Calculated properties

Within ωB97M-V//ωB97X-D3(BJ), gaseous NiF(dmamp) (name: (1-dimethylamino-2-methyl-2-propoxo)fluoronickel) is found to have a Ni 3d share of the extra electron's orbital in the relaxed anion of 90 %, a O 2p share of the extra electron's orbital in the relaxed anion of 6 % and a root-mean-square radius of the extra electron's orbital in the relaxed anion of 1.0 Å.
the aqueous cleavage of the In-As bond of InCl2(H2O)-AsH2 (a cluster model of InAs) by HCl (3 further explicit waters, etchant at 1 mol/L, its parts already together, a path on which the metal first binds the new group) was studied in ωB97M-V/C-PCM//B3LYP-D4 (remark: this method missed its lab check; includes the metal's uptake of water; the metal may hold too few waters), where its Gibbs energy of the reactant complex relative to the separated reactants (25 °C) equals 19.0 kJ/mol, its Gibbs energy of the first transition state relative to the separated reactants (In-Cl forms, 25 °C) equals 32.1 kJ/mol, its Gibbs energy of the first intermediate relative to the separated reactants (with the bond whole and a new group other than water on the metal, 25 °C) equals -11.7 kJ/mol, its Gibbs energy of the second transition state relative to the separated reactants (H transfer, 25 °C) equals 44.7 kJ/mol, its Gibbs energy of the second intermediate relative to the separated reactants (with the bond whole and a new group other than water on the metal, 25 °C) equals -16.9 kJ/mol and its Gibbs energy of the product complex relative to the separated reactants (25 °C) equals -6.9 kJ/mol.
Within ωB97M-V//ωB97X-D3(BJ), gaseous Co(CO)2(NCMe) (name: (acetonitrile)dicarbonylcobalt) (remark: not checked against measurements) is found to have an adiabatic electron affinity of 0.22 eV.
Within r2SCAN meta-GGA, a Zn atom (bonded to 4 O; 3.97 Å from the defect) at an O vacancy holding one H (charge -1; as H on metal; the missing O was bonded to 2 In and 2 Zn; nearest metals Zn at 1.8 Å, In at 2.0 Å, Zn at 2.3 Å, In at 2.7 Å and In at 3.7 Å) in a-In–Ga–Zn–O with cation ratio In:Ga:Zn = 5:1:6 (remark: such values missed their lab check; a learned potential made the glass; it may ionize in a larger cell; metals trap two of the electrons, and in HSE06 such forms are almost never as stable as charge +1) is found to have a quadrupole coupling C_Q of ⁶⁷Zn of -22.5 MHz and a field-gradient asymmetry η of 0.45.
An O atom (bonded to 1 In, 1 Ga and 1 Zn; 3.48 Å from the defect) at an O vacancy (charge 0; the missing O was bonded to 1 Ga and 2 Zn; nearest metals Ga at 1.5 Å, Zn at 1.7 Å, Zn at 2.8 Å, In at 3.1 Å and Ga at 3.6 Å) in low-density non-crystalline InGaZnO4 (mass density 4.75 g/cm³) was studied in r2SCAN meta-GGA (remark: such values missed their lab check; a learned potential made the glass), where its quadrupole coupling C_Q of ¹⁷O equals 4.51 MHz and its field-gradient asymmetry η equals 0.59.
Within rev-vdW-DF2, the decomposition of surface-bound CH3CCHCCH to surface-bound CH2CCHCCH and hydrogen adatom on Mo(321) (remark: this method missed its lab check) is found to have an activation barrier from the adsorbed reactant of 0.44 eV.
the reaction Ru(C2H5)Cp(CO)2* + O* → Ru(cyclo[CCHCHCHCH])(C2H5)(CO)2* + OH* on Ru(0001) precovered with 5.0 O per nm² (1.59 nm² cell) was studied in r2SCAN+rVV10//rev-vdW-DF2 (remark: the same calculation in rev-vdW-DF2 missed its lab check on clean surfaces' barriers; the clean surface's cell may differ in width), where its energy of the transition state less that on the clean surface, both relative to the gas equals 1.02 eV.
WF6 on amorphous SiO2 carrying OSiMe3 and OH at 2.1 and 2.1 per nm², respectively (coverage 0.69 per nm², intact) was studied in rev-vdW-DF2//r2SCAN+rVV10 (remark: not checked against measurements; distant slab atoms move, so it may depend on the cell's size; one small patch, and a learned potential made the glass; the surface is metastable, as it has a lower form), where its adsorption energy (negative if bound) equals -0.22 eV.